Calculated properties

V3C2 in R-3c, No. 167 by r2SCAN => formation energy -0.57 eV/atom
CuRuF7 in Imma, No. 74 by r2SCAN+U => formation energy -1.94 eV/atom
Ba3SnTa2O9 in P-3m1, No. 164 by r2SCAN => formation energy -2.94 eV/atom
Sc3BiPO in P2_1/m, No. 11 by r2SCAN => formation energy -1.85 eV/atom
SrCCl in C2/m, No. 12 by r2SCAN => formation energy -1.47 eV/atom
La5Mg4Ag in P4/mmm, No. 123 by r2SCAN => formation energy -0.15 eV/atom
C9H12N4O2S in C2/m by r2SCAN+rVV10 => formation energy -0.23 eV/atom
LaScMgPt2 in I-4m2, No. 119 by r2SCAN => formation energy -1.05 eV/atom
Ac2O2Se in P-3m1, No. 164 by r2SCAN => formation energy -3.36 eV/atom
Sr2AgSn3 in Fmmm, No. 69 by r2SCAN => formation energy -0.58 eV/atom
YVSe2S2 in P-1, No. 2 by r2SCAN+rVV10 => formation energy -1.35 eV/atom
Ca5Mg6 in C2/m, No. 12 by r2SCAN => formation energy -0.04 eV/atom
Rb2CuFeCl6 in Fm-3m, No. 225 by r2SCAN+U => formation energy -1.49 eV/atom
RhPt4In in C2/m by r2SCAN => formation energy -0.24 eV/atom
K2Ag2TiS4 in P4_2/mcm, No. 132 by r2SCAN+rVV10 => formation energy -1.12 eV/atom
WPt2 in I4/mmm, No. 139 by r2SCAN => formation energy -0.30 eV/atom
AcMn2SnO6 in P1 by r2SCAN+U => formation energy -2.41 eV/atom
Li5Ni3Ti2O10 in P-1, No. 2 by r2SCAN+U => formation energy -2.26 eV/atom
CaMg2I6 in C2/m, No. 12 by r2SCAN+rVV10 => formation energy -1.42 eV/atom
La2ScIn2 in P4/mbm, No. 127 by r2SCAN => formation energy -0.50 eV/atom
Ba7Cr(BO3)6 in P-1, No. 2 by r2SCAN+U => formation energy -2.99 eV/atom
K3Cu2CoF9 in P4/mmm by r2SCAN+U => formation energy -2.49 eV/atom
(NH4)2PtI6 in Fm-3m, No. 225 by r2SCAN+rVV10 => formation energy -0.41 eV/atom
Li4MgRh3O8 in R-3m, No. 166 by r2SCAN => formation energy -1.69 eV/atom
HfMnIn5 in P4/mmm by r2SCAN => formation energy -0.07 eV/atom
GaAlSb2 in R3m, No. 160 by r2SCAN+rVV10 => formation energy -0.22 eV/atom
Ra3SrSn2O6 in P-3m1, No. 164 by r2SCAN => formation energy -2.41 eV/atom
Ti3Ga2Al3 in Pmmm by r2SCAN => formation energy -0.47 eV/atom
NbNiRu in Amm2, No. 38 by r2SCAN => formation energy -0.24 eV/atom
V2CrIrN in P4/mmm, No. 123 by r2SCAN => formation energy -0.68 eV/atom
NiGaF6 in R-3 by r2SCAN+U => formation energy -2.35 eV/atom
YRu2Ga2C in P4/mmm by r2SCAN => formation energy -0.46 eV/atom